formula & space group & case & method & remark & result \\
\hline
AgBi₃O₄Br₂(110) surface & #38 & film 5.9 angstroms in thickness & r2SCAN & doubtful: it includes the strain energy of another functional's geometry & surface energy γ 0.60 J m⁻² \\
CsNaTlSb & #160 & - & r2SCAN & - & cell volume per atom 39.8 Å³ per atom \\
Au₄Sn₃ & #220 & Sb substitutional on Sn (Sb_Sn), 1 in every 12 substituted & HSE06 & - & mean density of states in a window of roughly ±0.4 eV centred on E_F 0.319 states/eV per atom \\
CoIrAl₂O₈ & #71 & - & HSE06 & doubtful & net magnetization 0.00 μB/atom \\
TiNb₂Ge₂ & #127 & - & PBEsol & - & cell volume per atom 16.1 Å³ per atom \\
Np2Ni2In & P4/mbm & (100) surface, 7.0 Å film & PBEsol & not the ground state & surface energy γ 1.61 J m⁻² \\
wurtzite MgS & P63mc & (11-20) surface, 18.1 Å film & HSEsol & - & electron affinity 2.79 eV \\
Y₆AsSe₅ & #12 & neutral O at an interstitial site (Oᵢ), 36-atom cell, μ_i = μ_i(pure element) & PBEsol & - & E_form -3.95 eV \\
ordered HgSe₀.₇₅Te₀.₂₅ & #31 & neutral antisite Se on the Te sublattice (Se_Te), 32-atom supercell & PBEsol & - & theoretical occupied-unoccupied gap 0.000 eV \\
V₂Se₃ & - & neutral Se vacancy (Vac_Se) (site 3 of 3) in a sheet, V-rich case, periodic cell with 30 atoms & r2SCAN & - & E_form 0.34 eV \\
Sn5Ge3Si4 & P3m1 & neutral Si vacancy (site 1 of 4), 36-atom cell & HSE06 & - & theoretical occupied-unoccupied gap 0.000 eV \\
platinum ditelluride & #186 & nanosheet, 1L & r²SCAN+rVV10 & doubtful: it includes the strain energy of another functional's geometry & ΔH_f -0.32 eV/atom \\
Ba4Ta2O9 & P63/m & - & HSEsol & - & theoretical largest energy gap near the Fermi level 5.568 eV; theoretical occupied-unoccupied gap 5.568 eV \\
SrCaNCl(112̄0) surface & #160 & film 3.7 angstroms in thickness & PBEsol & - & surface energy γ 0.63 J m⁻² \\
CaLaAlS₄ & #11 & - & r2SCAN & - & cell volume per atom 23.5 Å³ per atom \\
Ga₆Se₅S & #156 & neutral Se vacancy (V_Se) (site 2 of 5), 36-atom cell, μ_i = μ_i(pure element) & r²SCAN+rVV10 & doubtful: it includes the strain energy of another functional's geometry & E_form 3.14 eV \\